[r2SCAN meta-GGA] cubic RuCuAl2 [Fm-3m], Ge_Al, 1/16 substitution: energy of substitution = 1.46 eV
[r2SCAN meta-GGA] cubic YAgPd6O8 [Pm-3], N_O, 1/16 substitution: energy of substitution = 2.84 eV
[HSE06 hybrid DFT] tetragonal Zr4AuAs [P4/mcc], Ti_Zr, 1/16 substitution: energy of substitution = 0.57 eV
[DFT (PBEsol)] hexagonal ErCuSi [P6_3/mmc], Lu_Er, 1/8 substitution (remark: doubtful): energy of substitution = 0.28 eV